| formula | system | theory | remark | result |
|---|---|---|---|---|
| monoclinic zirconium dioxide | Rh atom occupying a Zr lattice site (Rh_Zr), charge +2, spin 3/2, about C1 symmetry, nucleus: O with 3 Zr at 2.18 to 2.25 Å and 1 O at 2.49 Å, 2.87 Å from the atom with the most spin | r2SCAN on HSE06 geometries | a lower, rearranged state exists; in a test radical the isotropic part was over 25% off the all-electron value | ¹⁷O isotropic hyperfine coupling constant -28.8 MHz; ¹⁷O anisotropic hfi parameter (A∥ − a)/2 -35.6 MHz |
| Co on Mo's site beside O on S's site in free-standing monolayer 2H-MoS2 | - | rev-vdW-DF2 | - | most stable charge state for EF at midgap 0.00 e |
| Co substituting for Ni at the (011) twin boundary in MnP-type NiSi | 1.51 solute atoms per nm² | PBEsol + Landauer transport | the same calculation in r2SCAN missed its lab check on pure metals' clean boundaries; the solute hardly binds there; the solute's site lies off the boundary plane; may not be converged | solute contribution to the specific grain boundary resistance 0.34 fΩ m²; RA 2.12 fΩ m²; 1 − T̄ (T̄ = mean electron transmission probability) 54.7 %; ballistic Landauer conductance per unit area 0.2582 ×10¹⁵ S/m² |
| extra Ag atom in amorphous phosphosilicate with eight Si per P | defect charge +1, ensemble average over cells | DFT-r2SCAN | the glass is a bond-switching model | Bader charge of Ag at the highest-energy point of the migration path 0.77 e; total spin moment at the transition state (TS) of the hop 0.0 μB; first-neighbor distance of Ag at the saddle point for migration 2.30 angstrom; host strain energy at the saddle point of the hop 0.74 eV |
| diamond cubic silicon | Sn-Te pair (Sn_Si–Te_Si), charge +1, spin 1/2, about C3v symmetry, nucleus: Sn with 3 Si at 2.51 to 2.52 Å and 1 Te at 2.83 Å, part of the defect, 4.35 Å from the atom with the most spin | DFT-HSE06 | probably depends on the cell's size | ∫(ρ↑ − ρ↓) dV over the atom's Voronoi cell 0.039 electrons; Ns↑ − Ns↓ in the atom's PAW sphere 0.001 electrons; p-orbital spin population in the atom's PAW sphere 0.018 electrons; d contribution to the site's PAW-sphere spin magnetisation 0.001 electrons |
| pristine Nb(110) | ordered monolayer of the carboxylic acid C7H6O2 (R-COOH → RCOO* + ½ H2, R = phenyl), packing density 3.72 molecules/nm², 2 per supercell | rev-vdW-DF2 | this kind of calculation missed its lab check; such tilts were far too large; a carboxylate has bent over, and binds through its carbon too | average tail tilt angle from the surface normal 35 degrees |
| pristine am-HfO2 surface | surface O atom (bonded to H and 2 Hf; 0.5 Å below the adsorbate-free surface's top heavy atom) beside reacted HBr (split into Br (on Hf) and H (on O)), surface coverage 0.84 nm⁻² | PBEsol ΔSCF on r2SCAN+rVV10 geometries | its lab check passed, but had no case like this; one small patch, and a learned potential made the glass; other products may be lower | O 1s core ionization energy (relative to the vacuum level of the surface with no adsorbate, calibrated using one experimental peak) 537.20 eV; O 1s chemical shift referenced to the substrate's own O 1s line 1.43 eV |
| non-crystalline SiOₓ of composition x = 1.75 (Si40O70 cell) | one triplet O2 molecule, at rest in the lowest-energy site of one cell, centered 2.97 Å from the nearest atom of the pristine glass, shortest O–O contact 3.02 Å | r2SCAN+rVV10 | the glass is a bond-switching model; the search can miss sites where the gas takes an electron or reacts | rigid-host harmonic ω_max of the guest 1630 cm^-1; 2nd largest harmonic wavenumber of the guest species with the host immobilized 110 cm^-1; 3rd highest harmonic frequency of the guest (host atoms fixed) 90 cm^-1; guest harm. vib. freq. (4th highest, glass fixed) 80 cm^-1; guest harm. vib. freq. (5th highest, glass fixed) 70 cm^-1; guest harm. vib. freq. (6th highest, glass fixed) 30 cm^-1 |